Calculated properties

When [Cu(C3H6NO2)(H2O)] (solvent: water) (distorted T-shaped, singlet, ligand bound by 1 amine N and 1 carboxyl O; ligand, in any protonation state: L-alaninate) is calculated with B3LYP-D4/C-PCM with no outer waters, the bond length from Cu to the ligand's amine N is 1.967 Å, the bond length from Cu to the ligand's carboxyl O is 2.272 Å and the bond length from Cu to water is 1.960 Å.
When aqueous [Cu(C3H10N2)(H2O)3]²⁺ (square pyramidal, doublet, ligand bound by 2 amine N; ligand, in any protonation state: 1,3-diaminopropane) is calculated with B3LYP-D4/C-PCM with no outer waters (remark: a structure keeps a stray imaginary mode), the bond length from Cu to the ligand's amine N is 2.011 Å, the shortest bond length from Cu to water is 2.064 Å and the longest bond length from Cu to water is 2.270 Å.
We ran B3LYP-D4/C-PCM with no outer waters on the [Cu(C2H7NO)(H2O)4]2+ cation in aqueous media (octahedral, doublet, ligand bound by 1 alcohol OH and 1 amine N, protonated at coordinated alcohol O; ligand, in any protonation state: ethanolamine) and found that its bond length from Cu to the ligand's amine N is 1.991 Å, its bond length from Cu to the ligand's alcohol OH is 2.099 Å, its shortest bond length from Cu to water is 2.018 Å and its longest bond length from Cu to water is 2.322 Å.